With our DFT code (r2SCAN), we obtain for as-grown Si:Ga (Ga concentration 10^19.43 cm⁻³, growth at 1100 °C) (remark: an upper limit) a log10 of the compensating charge per cm³ of 12.
Calculations on N₅NaTa₃ (Cmcm) with DFT (PBE) yield a density of 9.81 g/cm³, an energy above competing phases of 40 meV/atom, a cohesive energy of 6.72 eV/atom and a states at Fermi level of 0.28 per eV per atom.
Calculations on a (0001)-oriented surface of HgNPbZr₂ (P-3m1) with DFT (r2SCAN) yield a work function of 4.65 eV.
With r2SCAN+rVV10, we obtain for a (0 0 1)-oriented surface of Ba₃Nb₈O₁₃ (Cmmm) a surface energy of 1.54 J/m2.
Calculations on NaLi2 (P63/mmc) with DFT (r2SCAN) yield a density of 0.75 g/cm³, an energy above competing phases of 38 meV/atom, a cohesive energy of 1.37 eV/atom and a states at Fermi level of 0.43 per eV per atom.
With VASP (PBEsol), we obtain for CuGaO₂:Li (N_Li = 10^19.3 cm⁻³, T_growth = 700 °C, anion share = 1, Cu share = 1) a log10 of the holes per cm³ of 20.02.
With our DFT code (PBEsol), we obtain for C: diamond with 1 C and 3 H added, in charge state +1, structure c6eec4 an energy from the start of -2.46 eV.
Calculations on MAX-phase InNZr₂ with DFT (r2SCAN) yield an energy of formation of -1.22 eV/atom.
Calculations on a (1 0 0)-oriented surface of Ga₂Th₃ (P4/mbm) with DFT (PBE) yield a work function of 3.43 eV.
Calculations on GeI₄Mg (C2/m) with HSE06+D3 yield an energy of formation of -0.77 eV/atom.
With DFT (r2SCAN), we obtain for LuO₄Pa (P4/mmm) a density of 10.33 g/cm³ and a cohesive energy of 7.62 eV/atom.
Calculations on Ba3GeO (Pnma) with r2SCAN+rVV10 yield an energy of formation of -1.56 eV/atom.
With DFT (r2SCAN), we obtain for Bi₂MnO₆ (P312) an energy of formation of -1.38 eV/atom.
Calculations on KNaO (P4/nmm) (ion: Na, by: vacancy, directions: 1) with r2SCAN (on a learned potential's structures, which DFT didn't relax again where its forces were small, with any size correction from that potential's own relaxations) yield a migration barrier for Na by vacancies of 0.41 eV.
Calculations on GaSb, doped with 10^18.16 cm⁻³ Zn, grown at 400 °C with anion share 0.62 with HSE (33% exact exchange) defect energies in mass action yield a log10 of the holes per cm³ of 18.16, a log10 of the solubility per cm³ of 20.28 and a supersaturation of -0.705 eV.
Calculations on Si: silicon with 2 N and 1 H added, in charge state +1, structure c59c39 with our DFT code (PBEsol) yield an energy from the start of -1.62 eV.